At the DD-RSH-CAM level, interstitial Ta in InAl3As4 (P-43m) (an ordered alloy) shows a distance from the Ta atom to its nearest neighbour, Al (charge +2) of 2.71 Å, a distance from the Ta atom to its nearest neighbour, Al (charge +1) of 2.63 Å, a distance from the Ta atom to its nearest neighbour, Al (charge 0) of 2.63 Å and a distance from the Ta atom to its nearest neighbour, Al (charge -1) of 2.60 Å.